MgSeO3 (magnesium selenite) (#62), V_O, site 8d at 0.18 0.08 0.36 / HSE06 hybrid DFT / trap level E_t − E_v (1+/2+): 1.40 eV / trap depth E_c − E_t (1+/2+): 4.21 eV / trap level E_t − E_v (0/1+): 1.97 eV / trap depth E_c − E_t (0/1+): 3.64 eV
Sr2CoTaO6 (#225), Ta_Co / r2SCAN with HSE06 band edges (remark: further charges may be stable) / photoluminescence linewidth at 300 K for recombination of a valence-band hole with the defect in charge state +1: 0.59 eV
beta-lead(II) tellurite, V_O, site 4a at 0.12 0.48 0.6 / HSE06 hybrid DFT / trap level E_t − E_v (0/2+): 2.26 eV / trap depth E_c − E_t (0/2+): 1.56 eV / trap level E_t − E_v (2-/0): 2.97 eV / trap depth E_c − E_t (2-/0): 0.85 eV
Ag2CdSiTeSe3 (Cm), F on Se's site, site 2a at 0.85 0 0.7, in the growth that favours it most / r2SCAN+rVV10 with HSE06 band edges / midgap formation energy: 1.27 eV